| Formula | Symmetry | System | Theory | Remark | Result |
|---|---|---|---|---|---|
| reaction Hf(cyclo[CCHCHCHCH])(N(CH3)2)3* → Hf(N(CH3)2)3* + cyclo[CCHCHCHCH]* on Hf/N-terminated HfN(100) | - | - | rev-vdW-DF2 | this method puts whole depositions too far uphill; an adsorbate's ring lies on the surface, and has nearly left its metal | reaction energy with each species adsorbed separately 0.71 eV |
| amorphous In-Ga oxide (In:Ga = 1:1) | - | In atom (bonded to 5 O; 3.40 Å from the defect) at an O vacancy (charge 0; the missing O was bonded to 2 In and 2 Ga; nearest metals In at 2.0 Å, Ga at 2.0 Å, Ga at 2.4 Å, In at 2.9 Å and In at 3.4 Å) | HSE06 on r2SCAN geometries | such values missed their lab check, which had only other elements; a learned potential made the glass | ¹¹⁵In nuclear quadrupole coupling constant (C_Q) -111 MHz |
| bare rutile TiO2(110) | - | band of the skeletal bend at Ti bonded to six O (mixed with the symmetric Hf-O stretch of O bonded to Hf and two Ti; one mode per cell) at the reacting site after the step HfCl4 → HfCl3* + Cl*, 1.1 nm² cell | PBEsol | not checked against measurements; the product may have lower forms | infrared band strength per cell for out-of-plane polarisation 95 km/mol |
| MgZn3Se4 | P-43m | W on Zn's site, an ordered alloy | DD-RSH-CAM | - | highest thermodynamically stable charge state 2 e; lowest stable charge state -1 e |